Calculated properties

Calculations on BaHgO2 in R-3m (+2.4% uniaxial strain along [1-100], other dimensions held) with LDA (remark: doubtful) yield a hole effective mass (harmonic mean over directions) of 1.191 m₀.